DFT results

According to DFT-PBE, H2 O1 Si2 in Cm has a magnetic moment of 0.00 Bohr magnetons per atom.
At the r2SCAN+U level, Li3 Mn1 Nb1 O5 in P-1 shows a magnetic moment of 0.00 Bohr magnetons per atom.
According to DFT-PBE, Bi1 Pt1 Sr2 in Cmcm has a magnetic moment of 0.00 Bohr magnetons per atom.
At the DFT (r2SCAN) level, Cd4 Y5 in I4/mmm (remark: the magnetic order is undecided) shows a magnetic moment of 0.00 Bohr magnetons per atom.
According to r2SCAN+U, Co3Fe9O16 in P2/m has a magnetic moment of 0.46 Bohr magnetons per atom.
According to r2SCAN+U+rVV10, F4 Fe2 Mn1 O2 in P42/mnm has a magnetic moment of 0.00 Bohr magnetons per atom.
According to r2SCAN+rVV10, Cl1 F5 V2 in C2/m has a magnetic moment of 0.00 Bohr magnetons per atom.
At the r2SCAN+U level, CeU2O6 in P-3m1 (remark: the magnetic order is undecided) shows a magnetic moment of 0.44 Bohr magnetons per atom.
According to PBE+U, triiron tetraoxide (Fe3O4) in Pmma has a magnetic moment of 0.00 Bohr magnetons per atom. In experiments on Fe3O4 (spinel, Fd-3m), the saturation moment per atom is 0.6 μB (from saturation magnetisation).
According to DFT (r2SCAN), potassium isocyanate (KOCN) in R3m has a magnetic moment of 0.00 Bohr magnetons per atom.
According to hybrid DFT (HSE06), dialuminum tritelluride (Al2Te3) in Cc has a magnetic moment of 0.00 Bohr magnetons per atom.
At the DFT-PBE level, Zr3Ni4Sb4 in I-42m shows a magnetic moment of 0.00 Bohr magnetons per atom.